Simulation summary

Crystal	Space group	Case	Functional	Result
trigonal I2 Mg1 O6	P3, No. 143	(0001)-plane biaxial strain: +1.6%, cell clamped out of plane	HSE06@PBE	calculated energy band gap 4.70 eV
tetragonal Al1 La2 O6 Sc1	I4/m, No. 87	+0.8% biaxial strain parallel to (001)	r2SCAN meta-GGA	CBM effective mass 0.69 m_e